DFT results

Within r2SCAN+rVV10, a (10-17)-oriented AgAs₃ surface (space group R-3m, No. 166) is found to have an E_surf of 0.50 J m-2.
a (1 3 1)-oriented Pb₆Te₅ surface (space group C2/m, No. 12) was studied in r2SCAN+rVV10, where its E_surf equals 0.31 J m-2.